formula & theory & remark & thermochemical threshold energy at 0 K [eV] \\
\hline
dissociative ionization of gas-phase GaCl$_{3}$(PH$_{3}$) by electron impact to give GaCl$_{2}$(PH$_{3}$)⁺ + Cl + 2e⁻ & CCSD(T)//ωB97X-D3(BJ) & not checked against measurements & 11.06 \\